{"compound": "CuBr2", "space_group": "P4/mmm", "method": "GFN1-xTB (tight binding)", "second-order elastic constant C44 [GPa]": -1.96}
{"compound": "Ba2FeTaO6", "space_group": "P4/mmm", "system": "at 12 GPa", "method": "DFT-PBEsol", "average volume per atom [Å³ per atom]": 12.1}
{"compound": "AlBAs2", "space_group": "C2/m", "method": "DFT-PBE", "average DOS within approximately ±0.2 eV of the Fermi level [states/eV per atom]": 0.097}
{"compound": "PtCu2", "space_group": "Fm-3m", "method": "DFT-PBE", "average volume per atom [Å³ per atom]": 16.6}
{"compound": "HfSn2GeO8", "space_group": "Pmmm", "system": "+0.8% isotropic strain within the (100) plane", "method": "DFT (r2SCAN)", "elastic strain energy [meV atom⁻¹]": 1.516, "half-trace of the in-plane stress tensor (compression negative) [GPa]": 2.860}
{"compound": "TiV2NbO8", "space_group": "Cmm2", "system": "uniaxially strained by -2% along [001]", "method": "DFT-PBEsol", "net magnetization [Bohr magnetons per atom]": 0.25}
{"compound": "C15 YIr2", "space_group": "Fd-3m", "system": "-0.5% biaxial strain in the (001) plane", "method": "PBE+rVV10L", "average DOS within approximately ±0.2 eV of the Fermi level [states/eV per atom]": 0.603}
{"compound": "InAl3O6", "space_group": "R3", "method": "DFT-PBE", "hole eff. mass (directional harmonic avg.) [m0]": 2.255, "G_VRH [GPa]": 108.4, "Young's modulus E in the Hill approximation [GPa]": 275.4, "second-order elastic constant C11 [GPa]": 384.7, "second-order elastic constant C12 [GPa]": 151.0}
{"compound": "Cu2HgBr4", "space_group": "I-42m", "method": "rSCAN", "remark": "doubtful: it includes the strain energy of another functional's geometry", "ΔE_f [eV per atom]": -0.55}
{"compound": "HfN", "space_group": "P6_3/mmc", "method": "DFT (LDA)", "average DOS within approximately ±0.2 eV of the Fermi level [states/eV per atom]": 0.380}
{"compound": "Sn4Ge9Si3", "space_group": "P3m1", "method": "DFT-PBE", "remark": "doubtful: it includes the strain energy of another functional's geometry", "ΔE_f [eV per atom]": 0.09}
{"compound": "NiO", "space_group": "P4/nmm", "method": "LDA (VWN)", "average DOS within approximately ±0.4 eV of the Fermi level [states/eV per atom]": 0.904}
{"compound": "Ba2SrTi3O9", "space_group": "Pm", "system": "-2.4% isotropic strain within the (001) plane", "method": "WC", "electron band mass [m0]": 0.58}
{"compound": "KSbO2S", "space_group": "P4mm", "method": "PET-OMat-S (machine-learned potential)", "bulk modulus K [GPa]": 55}
{"compound": "HfZrO4", "space_group": "Pmmn", "system": "uniaxially strained by -1% along [100]", "method": "DFT-PBE", "calculated minimum direct energy gap [eV]": 4.186}
{"compound": "HfZrGeTiO8", "space_group": "I-4", "method": "SevenNet-0 (machine-learned potential)", "ΔE_f [eV per atom]": -2.93}